* clean Ru(10-10) surface, recoil ejection of Ru from the surface, kick 50° from the outward normal at a random open azimuth to the Ru atom, which has 8 Ru-Ru bonds to the surface and is outermost, 0.92 nm² cell at 0 K, one trajectory after a recoil of 17.2 eV: r2SCAN molecular dynamics kinetic energy of the Ru along the normal (at 14.08 fs) 6.53 eV, kinetic energy of the Ru along the normal (at 29.16 fs) 6.41 eV, kinetic energy of the Ru along the normal (at 42.95 fs) 5.90 eV, kinetic energy of the Ru along the normal (at 58.91 fs) 4.52 eV, kinetic energy of the Ru along the normal (at 77.38 fs) 3.08 eV, kinetic energy of the Ru along the normal (at 100.45 fs) 1.89 eV